Simulation summary

(001)-oriented anatase TiO2 after surface hydroxylation (4.7 × 10¹⁴ terminal OH groups/cm²), surface Ti atom (bonded to 6 O; 1.5 Å below the adsorbate-free surface's top heavy atom) beside the adsorbed product of the step O-H* + Ti(OMe)4 → O-Ti(OMe)3* + MeOH, θ = 0.78 nm⁻²
functional: HSE06 ΔSCF on r²SCAN+rVV10 geometries
remark: its lab check passed, but had no case like this; the real surface's full reconstruction is left out; the product may have lower forms; less sure, as electrons probably drifted into a level that the hole pulls down; less sure for a transition metal in a compound
Ti 2p3/2 CLS relative to the substrate component: 0.01 eV